DFT results

Within r2SCAN+rVV10, AgCaF3 (No. 148) is found to have a volume of 14.7 Å³ per atom. Within DFT-r2SCAN, AlNSc2 (No. 194) is found to have a volume of 16.1 Å³ per atom. Within DFT-HSE06, Mg2O8Te3 (No. 15) is found to have a volume of 14.8 Å³ per atom. CuHLiPd2 (No. 123) was studied in DFT-r2SCAN, where its volume equals 11.4 Å³ per atom. Pd3Pb2Se2 (R-3m) was studied in DFT-PBEsol, where its volume equals 20.9 Å³ per atom. Within rev-vdW-DF2, KBa3F6 (R-3m) is found to have a volume of 23.7 Å³ per atom. Within DFT-HSE06, AuLiTe (No. 63) is found to have a volume of 27.8 Å³ per atom. Within r2SCAN+rVV10, YNi2Zn3 (P6/mmm) is found to have a volume of 14.9 Å³ per atom.